DFT results

1. orthorhombic Hf<sub>2</sub>Mn<sub>3</sub>TiV<sub>6</sub> (space group Immm): PBEsol theoretical bandgap energy 0.0 eV
2. orthorhombic H<sub>2</sub>MoSr<sub>2</sub> (space group Fmmm): r²SCAN average volume per atom 24 Å³ per atom
3. cubic Ba<sub>2</sub>Sb (space group Fm-3m): PBEsol stiffness matrix element C44 6.29 GPa, unscreened plasma energy averaged over polarisation directions 2.483 eV, mean ρ<sub>0</sub> × λ over crystal directions 29.27 10⁻¹⁶ Ω m², ν<sub>VRH</sub> 0.353, aggregate compressional wave velocity V<sub>P</sub> 2.787 km s⁻¹, transverse wave speed c<sub>T</sub> in a polycrystalline solid 1.328 km s⁻¹
4. trigonal Cl<sub>6</sub>CsInZn (space group P312): PBEsol average volume per atom 31 Å³ per atom
5. trigonal AgGa<sub>2</sub>Pt<sub>2</sub> (space group P-3m1): PET-OMat-S (machine-learned potential) average volume per atom 18 Å³ per atom
6. rhombohedral AlInO<sub>6</sub>SnSr (space group R3), biaxially strained by +1% in the (11-20) plane: r²SCAN out-of-plane strain normal to (11-20) -0.481 %
7. tetragonal Al<sub>3</sub>Co<sub>4</sub>Si (space group P4/mmm): PBEsol+SOC total magnetic moment per atom 0.1 μ_B/atom
8. monoclinic Cd<sub>6</sub>SSe<sub>2</sub>Te<sub>3</sub> (space group Pm): MACE-MPA-0 (machine-learned potential) lowest zone-centre optic mode frequency (negative when imaginary) 27.30 cm⁻¹
9. rhombohedral C<sub>2</sub>CrTi (space group R3m): PBEsol incompressibility 308 GPa
10. cubic F<sub>3</sub>NSr<sub>3</sub> (space group Pm-3m): r²SCAN incompressibility 65 GPa
11. tetragonal Co<sub>4</sub>FeGa<sub>3</sub> (space group P4/mmm): HSE12s theoretical bandgap energy 0.0 eV
12. rhombohedral As<sub>4</sub>GaIn<sub>4</sub>Sb (space group R3m), in the In<sub>4</sub>GaP<sub>4</sub>Sb lattice: PBEsol theoretical bandgap energy 0.0 eV
13. monoclinic Se<sub>2</sub>Te<sub>6</sub>TiZr<sub>3</sub> (space group P2/m), +2% (001) biaxial strain, out-of-plane dimension fixed: r2SCAN+D3(BJ) electronic density of states near the Fermi level (within about 0.4 eV) 0.299 states/eV per atom, energy difference ΔE with respect to the unstrained lattice 5.369 meV atom⁻¹, mean in-plane normal stress in the tension-positive convention 1.442 GPa
14. rhombohedral Cd<sub>6</sub>SeTe<sub>5</sub> (space group R3): PBEsol average electron effective mass 0.06 m_0
15. TiPb2S3Se3 (space group P3m1): vdW-DF3-opt1 formation energy -0.4 eV/atom
16. CaTi2O5 (space group C2): rigid-ion Morse (force field) (remark: without LO-TO splitting) maximum zone-center phonon frequency (no LO-TO splitting) 842 cm⁻¹